Calculated properties

* HMe-amd adsorbed on Si-terminated CoSi2(111), HMe-amd: N,N'-dimethylacetamidine: r2SCAN+rVV10//rev-vdW-DF2 (remark: the same calculation in rev-vdW-DF2 missed its lab check) energy of adsorption (negative = exothermic) -1.74 eV, formation energy relative to CH<sub>4</sub>(g), NH<sub>3</sub>(g) and H<sub>2</sub>(g) 3.41 eV
* bare Ru(0001), tricarbonyl(1,3-cyclohexadiene)ruthenium adsorbed on a full inhibitor layer of acetylacetone (enol) (bound by Hacac → C5H7O2* + ½ H2; 2.5 per nm²), less one molecule per cell,, 1.57 nm² cell: r2SCAN+rVV10 (remark: not checked against measurements) non-dissociative adsorption energy (negative if bound) -3.20 eV
* gas-phase dissociation SnH(OMe) → SnH + OCH3: r2SCAN-D4//ωB97X-D3(BJ) (remark: not checked against measurements) bond dissociation energy D_0 3.13 eV
* bare Pt(111), reaction aniline → NHPh* + H* (by N-H scission), 1.07 nm² cell: RPBE//r2SCAN+rVV10 (remark: not checked against measurements; its electronic state is in doubt) reaction energy from the separated reactants to the adsorbed products 0.66 eV
* an antiparallel bilayer of CdI2-type CaCl2 on InSe in AbbA BaC stacking, sites lettered from the bottom, anions in capitals, strained to a common lattice: optB86b-vdW (remark: not checked against measurements; sensitive to the choice of valence shells) interlayer spacing d (between the facing atomic planes) 3.043 Å
* Gd-doped wurtzite GaN with Gd on 16.7% of cation sites, (0001) film, -3% biaxial strain, one Ga<sub>40</sub>Gd<sub>8</sub>N<sub>48</sub> SQS: DFT (PBEsol) (remark: not checked against measurements) a 3.194 Å, c lattice parameter 5.395 Å
* amorphous HfO<sub>2</sub> with 6.7 OH groups/nm², surface O atom (bonded to Hf, and to Hf of the adsorbate; level with the adsorbate-free surface's top heavy atom) beside the adsorbed product of the step O-H* + Hf(NMe2)4 → O-Hf(NMe2)3* + HNMe2, adsorbed at a surface density of 0.84 × 10¹⁴ per cm²: r2SCAN on r2SCAN+rVV10 geometries (remark: one small patch, and a learned potential made the glass; the product may have lower forms) net Bader charge of the oxygen atom in the ground state -1.22 e, net Bader charge of the core-ionized oxygen atom, core-hole charge included -0.72 e
* one Pt atom on free-standing monolayer 1H-MoS2 with a vacancy of one Mo and three of its S neighbours (cut from the upper face): RPBE on r2SCAN+rVV10 geometries (remark: the same calculation in r2SCAN+rVV10 missed its lab check) E<sub>b</sub> at the lowest-energy site, relative to the free atom (positive = bound) 5.69 eV, energy at the penetration transition state, referenced to the free atom -3.96 eV, ΔE at the most stable site, relative to an adatom on the defect-free sheet -3.55 eV, relative energy of the pass-through transition state (zero: adatom on pristine sheet) -1.82 eV